1. amorphous HfO2 with 6.7 F per nm², surface Hf atom (bonded to 5 F and O, and to Cl of the adsorbate; 1.8 Å below the adsorbate-free surface's top heavy atom) beside intact adsorbed ZrCl4, coverage 0.84 per nm²: r2SCAN on r2SCAN+rVV10 geometries (remark: one small patch, and a learned potential made the glass; the surface is metastable, as it has a lower form; a bond of the surface opens) initial-state Bader charge of Hf (no core hole) 2.73 e, Hf Bader charge (core-hole state, incl. hole charge) 2.93 e
2. Si$_{3}$N$_{4}$(0001) (β phase, clean surface), band of the N-C stretch of CH2 bonded to C and N (mixed with the C-C stretch of CH3 bonded to C; the 3rd highest in wavenumber of 4 such; 2 modes per cell) at the reacting site after the step Hf(NEtMe)4 → Hf(NEtMe)3* + NEtMe*, cell area 1.5 nm²: GGA-PBEsol (remark: the product may have lower forms) d$_{avg}$ of the bonds involved in the stretching mode 1.466 Å
3. bilayer of α-In2Se3-type Al2Se3 (fourfold side down) in AbBcA BaAcB stacking, stacking listed bottom to top, anions in uppercase: rev-vdW-DF2 (remark: not checked against measurements; rough, as the gap is nearly or fully closed) Δφ (electrostatic potential in vacuum, above minus below) -3306.1 mV, rigid-layer shear mode frequency 13.6 cm⁻¹, rigid-layer breathing mode frequency 26.3 cm⁻¹
4. MgF$_{2}$ (110) surface, ligand transfer F* + AlCl(CH3)2 → CH3* + AlFCl(CH3), which hands CH3 to a top Mg atom (originally bonded to 5 F), 1.58 nm² surface cell: ωB97M-V//r2SCAN+rVV10 (remark: r2SCAN+rVV10 missed its lab check on barriers; a higher saddle may lie on the way; a lower path may exist; the barrier may be largely the molecule's release from another site; the product has a lower form; the saddle may be that of another motion) E$_{a}$,overall (largest rise from any state to a later one, incl. desorption) 3.90 eV
5. interstitial C near the SiO$_{2}$ interfaces with the +c and −c polar faces of 4H-SiC (interface model 3), 3.6 Å into the 4H-SiC from interface 2, the C face, (000-1), of 4H-SiC against SiO2, bonded to 1 C + 3 Si at charge +2, bonded to 1 C + 3 Si at charge -2: HSE06 (remark: one site in one model; its depth differs with its charge) total spin magnetization in charge state -2 0.00 Bohr magnetons, d$_{min}$ of the C atom (bond to C, q = -2) 1.561 Å, IAO-based partial atomic charge on C at total charge -2 -0.76 e
6. adsorbed CH$_{3}$CHI on Rh(111) with preadsorbed CO at 9.9 per nm², surface cell area 1.01 nm²: rev-vdW-DF2 (remark: this method missed its lab check on clean surfaces; the layer rearranges into a higher form than its reference, and a lower one may exist; an adsorbed state may be short-lived) formation energy relative to CH$_{4}$(g), HI(g) and H$_{2}$(g) 1.38 eV
7. the product complex of the gas-phase abstraction RuCl4 + CH3 → RuCl3 + CH3Cl, doublet: PW6B95-D3(BJ)//ωB97X-D3(BJ) (remark: not checked against measurements; a ground state's spin is unsure) relative enthalpy ΔH at 298 K (isolated reactants taken as zero) -131.6 kJ mol⁻¹
8. CdTe, As-P pair ($\mathrm{As_{Te}}$–$\mathrm{P_{Te}}$), charge +2, atom: As with 1 P at 2.34 Å, 2 Cd at 2.65 to 2.85 Å and 1 Te at 2.71 Å, part of the defect: HSE06 ΔSCF on r2SCAN geometries (remark: such values missed their lab check) As 3d core-level binding energy shift relative to substitutional As on the Te site in charge state -1 2.33 eV
9. a-InGaZnO (In:Ga:Zn = 5:1:3), metal atom (of those within 4 Å) whose 1s level changes most at interstitial H (charge +1): HSE06 on r2SCAN geometries (remark: such values missed their lab check; a learned potential made the glass; some sites aren't minima in HSE06; some sites include a lasting rearrangement of the glass) arithmetic mean of the unsigned ⁶⁷Zn quadrupole couplings C_Q (eQV_zz/h) at 8 such zinc sites 25.8 MHz, lower end of the range of ⁶⁷Zn C_Q magnitudes across 8 sites occupied by zinc 17.4 MHz, greatest magnitude of C_Q = e²qQ/h for ⁶⁷Zn among 8 sites where the species is Zn 46.4 MHz, 1σ spread in the magnitude of C_Q(⁶⁷Zn) across 8 Zn sites 10.7 MHz
10. TiRu (Pm-3m, #221), vacancy-mediated migration of Cr, replacing titanium, with a titanium-site vacancy as its partner: PBEsol on r2SCAN geometries (remark: the same calculation in r2SCAN missed its lab check; an upper bound) activation energy for diffusion with a frozen-in vacancy concentration 2.68 eV
11. water-phase oxidation of Si-H in SiH(NH$_{2}$)$_{2}$-H, a model cluster for hydrogen-rich nitride or for polysilazane, by H$_{2}$O$_{2}$, pathway other than the lowest located, oxidation via two or more elementary steps, 3 additional waters treated explicitly, 1 molar etchant: r2SCAN-D4/SMD//B3LYP-D4 (remark: this method missed its lab check) Gibbs energy of activation at 25 °C taken as the largest increase from the reactants or any preceding minimum 65.8 kJ mol⁻¹
12. Hf at the Σ17 (410)[001] symmetric tilt grain boundary in fcc Cu, substituting for Cu 2.7 Å from the boundary plane, one solute atom per 0.79 nm²: r²SCAN (remark: this method missed its lab check) segregation energy relative to a substitutional site in bulk Cu (negative = favorable segregation) -0.30 eV
13. isolated Sc atom on substrate-free 1H-WSe$_{2}$ single layer with a same-side Se vacancy pair on nearest-neighbour sites of the upper face: r2SCAN+rVV10 (remark: this method missed its lab check) E$_{bind}$ at the most favourable binding site, free-atom reference, positive when bound 4.95 eV, transition-state energy for penetration relative to the free atom -1.54 eV, relative energy of the deepest site (zero: Sc atom in its bulk) -0.76 eV, transition-state energy for passing through the sheet, relative to bulk Sc 2.65 eV, lowest-energy-site energy with respect to an adatom on the pristine monolayer -3.38 eV, relative energy of the pass-through transition state (zero: adatom on pristine sheet) 0.04 eV
14. bare Ir(111), Cl atom (in Cl4Mo; bonded to Mo, and to Ir of the surface; one of 3 alike) of the adsorbed product of the step MoCl5 → MoCl4* + Cl*, coverage 0.98 per nm²: RPBE ΔSCF on r2SCAN+rVV10 geometries (remark: not checked against measurements; the product may have lower forms) Cl 2p3/2 BE shift (after adding the work function of the surface without adsorbates, reference: Cl attached to H in HCl vapor) -3.62 eV
15. interstitial O in amorphous Ga-Zn oxide (Ga:Zn = 1:1), at a site where it rests at charge 0 as a peroxide ion, with O bonded to Ga at 1.93 Å, Zn at 2.02 Å, and O bonded to Zn at 1.96 Å, Zn at 1.96 Å, Fermi level at the conduction band minimum, against ½O2: r²SCAN (remark: a learned potential made the glass; not checked against measurements, and a related check on crystals missed; a single hole may be bound too weakly; one site in one model; may include the glass's own relaxation) E$_{f}$ (q = -1) 0.00 eV
16. amorphous In-Zn oxide (In:Zn = 1:5), O atom (bonded to 4 Zn at 1.98 to 2.15 Å), defect-free, quenched sample 3: r²SCAN (remark: such values missed their lab check; a learned potential made the glass) C_Q (e²qQ/h) of ¹⁷O -2.28 MHz, electric field gradient asymmetry parameter 0.07
17. an extra Cr atom in hydrogenated amorphous silicon nitride (SiN:H) with 20% H, charge +2, mean over cells' lowest sites: r²SCAN (remark: the glass is a bond-switching model; the guest binds to a flaw of the glass in some cells) net Bader charge of Cr 1.32 e, total magnetic moment 4 Bohr magnetons
18. a-InZnO (In:Zn = 1:1), O atom (bonded to 4 In; 2.80 Å from the defect) at an O vacancy holding two H (charge +2; as one H on metal and a hydroxyl; the missing O was bonded to 2 In and 2 Zn; nearest metals Zn at 1.9 Å, In at 2.1 Å, Zn at 2.6 Å, In at 3.0 Å and In at 3.6 Å): HSE06 on r2SCAN geometries (remark: such values missed their lab check; a learned potential made the glass) C_Q (e²qQ/h) of ¹⁷O 1.89 MHz
19. a-InGaZnO (In:Ga:Zn = 3:2:1), O atom (bonded to 2 In and 1 Ga; 3.22 Å from the defect) at an O vacancy holding two H (charge +2; as one H on metal and a hydroxyl; the missing O was bonded to 2 In, 1 Ga and 1 Zn; nearest metals Zn at 1.8 Å, Ga at 1.9 Å, In at 2.8 Å, In at 2.8 Å and In at 3.2 Å): r²SCAN (remark: such values missed their lab check; a learned potential made the glass) C_Q (e²qQ/h) of ¹⁷O 4.97 MHz, electric field gradient asymmetry parameter 0.32
20. Al,Sc-codoped t-HfO$_{2}$ (P42/nmc) with 3.12% Al and 3.12% Sc on the cation sublattice and 1.56% of O sites vacant for charge compensation, no applied stress, one SQS realization with cell contents Hf$_{30}$AlScO$_{63}$: HSE06 (remark: not checked against measurements; the tetragonal cell is distorted, and is tetragonal only on average) direction-averaged optical permittivity 4.34
21. CHOH on F-precovered Mo(321) (10.8 F/nm²), surface cell area 1.11 nm²: rev-vdW-DF2 shortest C–Mo bond length between adsorbate and surface 2.16 Å, C–H bond length in the adsorbate 1.10 Å, C–O bond length in the adsorbate 1.42 Å, O–H bond length in the adsorbate 0.98 Å
22. Ti$_{5}$Si$_{3}$ (P6$_{3}$/mcm, #193), H interstitial defect, most favorable position, H 6-fold coordinated by Ti, with respect to H in gaseous H$_{2}$: r2SCAN+rVV10 on rescaled r2SCAN geometries (remark: not checked against measurements) solution energy without ZPE correction -0.67 eV, energy of solution corrected for zero-point vibrations using r2SCAN frequencies -0.68 eV
23. amorphous In-Ga oxide (In:Ga = 1:5), O atom (bonded to 3 Ga; 3.51 Å from the defect) at interstitial H (charge -1; as a hydroxyl; nearest metals Ga at 2.3 Å, Ga at 2.8 Å, Ga at 2.8 Å, Ga at 2.8 Å and Ga at 3.2 Å): r²SCAN (remark: such values missed their lab check; a learned potential made the glass; the structure isn't a minimum in HSE06; metals trap two of the electrons, and in HSE06 such forms are almost never as stable as charge +1) C_Q (e²qQ/h) of ¹⁷O 4.35 MHz, electric field gradient asymmetry parameter 0.20
24. surface formed when 4.7 Br atoms per nm² are added to clean Ge(100) with p(2×2) dimer buckling, recoil ejection of Br from the surface, bromine at the very top of the slab, attached through 1 Br–Ge bond, recoiling perpendicularly outward, 0 K, 1.28 nm² cell: r2SCAN molecular dynamics (remark: this method missed its lab check on differences between elements' cohesive energies) minimum recoil kinetic energy needed to escape the surface 3.59 eV, ratio of threshold recoil energy to frozen-atom removal energy 1.17